Computed values

MS2 run on AsSeCl (P21/m, #11) finished: theoretical band gap = 1.10 eV
DFT (r2SCAN) run on Li2BaAs2 (100) (I4/mmm, #139), slab thickness = 11.2 Å finished: surface energy = 0.89 J/m²
DFT (r2SCAN) run on YAl3C3 (P63/mmc), Ge substituting for Al (3-fold site), 1 in 24 finished: substitution energy = 2.04 eV
AM05 run on Li2MgZrSe2S2 (P2/m) finished: mean electron mass = 0.30 electron masses